compound; symmetry; functional; atomic volume [Å³ per atom]
orthorhombic Sc5Ni2Al4; Pbam; r2SCAN; 18